DFT results

GGA-PBEsol predicts that the (110) surface of MoRh3Zn2 (P4/mmm) (8.0 Å film) has a mean density of states in a window of roughly ±0.2 eV centred on E_F of 0.640 states/eV per atom. r²SCAN gives CMg₂Y₆(110) surface (No. 12) (thickness t = 11.4 Å) a mean density of states in a window of roughly ±0.2 eV centred on E_F of 1.490 states/eV per atom. r²SCAN predicts that the (110) surface of CoNi2B (Cmcm) (12.9 Å film) has a mean density of states in a window of roughly ±0.2 eV centred on E_F of 0.659 states/eV per atom, a spin polarisation of the electronic states near the Fermi level of -44.57 % and a max. atomic spin moment m_s of 1.914 μB. N12 gives NiPTi₂(001) surface (No. 11) (thickness t = 12.9 Å) a mean density of states in a window of roughly ±0.2 eV centred on E_F of 1.156 states/eV per atom. mBEEF gives FePtSc₂(110) surface (No. 123) (thickness t = 11.2 Å) a mean density of states in a window of roughly ±0.2 eV centred on E_F of 0.651 states/eV per atom, a spin polarisation of the electronic states near the Fermi level of -8.54 % and a max. atomic spin moment m_s of 2.692 μB. r²SCAN predicts that La2RhSe (R-3m) has a mean density of states in a window of roughly ±0.2 eV centred on E_F of 0.613 states/eV per atom and a ⟨v_F⟩ of 4.056 10⁵ m/s. GGA-PBEsol predicts that a (100)-cut slab of Ag₄Al₂La (slab thickness of about 10 Å, indexed in the ordered cell, Ag atoms nearest the surface replaced with Li) has a mean density of states in a window of roughly ±0.2 eV centred on E_F of 0.582 states/eV per atom. SOGGA gives Pd₆YZn₅(010) surface (No. 65) (thickness t = 12.3 Å) a mean density of states in a window of roughly ±0.2 eV centred on E_F of 0.437 states/eV per atom. r2SCAN+D3(BJ)-ATM predicts that AgPdSc₂(110) surface (No. 123) (thickness t = 7.0 Å) (remark: doubtful: the k-mesh, or the interpolation on it, may be too coarse) has a mean density of states in a window of roughly ±0.2 eV centred on E_F of 0.809 states/eV per atom. r2SCAN+SOC predicts that MgY3Ir2RhZn2 (Amm2) has a mean density of states in a window of roughly ±0.2 eV centred on E_F of 0.487 states/eV per atom. mBEEF predicts that Pd7SnGe2 (I4/mmm) has a mean density of states in a window of roughly ±0.2 eV centred on E_F of 0.348 states/eV per atom. LDA gives a sheet of SnMoS3Se (C2/m) (2 layers) a mean density of states in a window of roughly ±0.2 eV centred on E_F of 0.443 states/eV per atom. HSE predicts that the (100) surface of Sc4TiN4 (I4/m) (10.4 Å film) has a mean density of states in a window of roughly ±0.2 eV centred on E_F of 0.335 states/eV per atom. r²SCAN gives SiTi₂Zn₅(100) surface (No. 55) (thickness t = 8.2 Å) a mean density of states in a window of roughly ±0.2 eV centred on E_F of 0.585 states/eV per atom. rVV10 predicts that Rh (No. 166) has a mean density of states in a window of roughly ±0.2 eV centred on E_F of 1.551 states/eV per atom and a ⟨v_F⟩ of 3.949 10⁵ m/s. r2SCAN+SOC predicts that Ca₃CuPd(010) surface (No. 11) (thickness t = 6.3 Å) has a mean density of states in a window of roughly ±0.2 eV centred on E_F of 0.605 states/eV per atom. GGA-PBEsol predicts that AlCaCu (No. 139) has a mean density of states in a window of roughly ±0.2 eV centred on E_F of 0.363 states/eV per atom, a G_H of 33.96 GPa, a VRH-averaged elastic modulus E of 83.81 GPa, an elastic constant C11 of 111.8 GPa, an elastic constant C12 of 24.64 GPa and an elastic constant C13 of 27.34 GPa. GGA-PBEsol predicts that CaLa₂Mg₅(100) surface (No. 139) (thickness t = 12.4 Å) has a mean density of states in a window of roughly ±0.2 eV centred on E_F of 0.970 states/eV per atom. rMS-RPBEl predicts that B₂CaRh₂(010) surface (No. 70) (thickness t = 4.6 Å) has a mean density of states in a window of roughly ±0.2 eV centred on E_F of 0.422 states/eV per atom. r²SCAN predicts that BiSc₃Te₂ (No. 71) has a mean density of states in a window of roughly ±0.2 eV centred on E_F of 0.643 states/eV per atom. HSE gives Mo₅W₄Zr(101) surface (No. 123) (thickness t = 6.2 Å) (remark: doubtful) a mean density of states in a window of roughly ±0.2 eV centred on E_F of 0.573 states/eV per atom. WC gives Co₃Ni₃W₂ (No. 155) a mean density of states in a window of roughly ±0.2 eV centred on E_F of 0.745 states/eV per atom. HSE gives the (100) surface of MgNi2Si2 (I4/mmm) (5.7 Å film) a mean density of states in a window of roughly ±0.2 eV centred on E_F of 0.370 states/eV per atom. BEEF-vdW gives Zr5C4N (Immm) a mean density of states in a window of roughly ±0.2 eV centred on E_F of 0.174 states/eV per atom. GGA-PBEsol predicts that a (010) film of LaYIrGa (about 10 Å thick (on the ordered crystal's own axes), with In for the outermost Ga) has a mean density of states in a window of roughly ±0.2 eV centred on E_F of 0.834 states/eV per atom. r²SCAN predicts that La₃Zn₂(101) surface (No. 139) (thickness t = 11.0 Å) has a mean density of states in a window of roughly ±0.2 eV centred on E_F of 1.108 states/eV per atom. GGA-PBEsol gives CoPdRh₂Sc₄ (No. 166) a mean density of states in a window of roughly ±0.2 eV centred on E_F of 0.602 states/eV per atom, a G_H of 30.91 GPa, a VRH-averaged elastic modulus E of 86.39 GPa, an elastic constant C11 of 198.2 GPa, an elastic constant C12 of 120.3 GPa and an elastic constant C13 of 102.5 GPa. r²SCAN gives PtRh₃(0001) surface (No. 194) (thickness t = 4.4 Å) (remark: doubtful) a mean density of states in a window of roughly ±0.2 eV centred on E_F of 1.551 states/eV per atom. GGA-PBEsol gives AgAuIn(110) surface (No. 107) (thickness t = 4.5 Å) (remark: doubtful) a mean density of states in a window of roughly ±0.2 eV centred on E_F of 0.558 states/eV per atom. GGA-PBEsol gives a (110)-cut slab of IrO₄Ti (thickness ≈ 9 Å, indexed as {100} in the underlying tetragonal cell, Se substituted for the outermost O) a mean density of states in a window of roughly ±0.2 eV centred on E_F of 0.515 states/eV per atom. v2-sregTM predicts that a (010)-cut slab of In₂La₃ (ca. 7 Å thick) has a mean density of states in a window of roughly ±0.2 eV centred on E_F of 1.202 states/eV per atom. r2SCAN+rVV10 predicts that FePPd(100) surface (No. 129) (thickness t = 9.0 Å) has a mean density of states in a window of roughly ±0.2 eV centred on E_F of 0.555 states/eV per atom, a spin polarisation of the electronic states near the Fermi level of -43.47 % and a max. atomic spin moment m_s of 2.472 μB.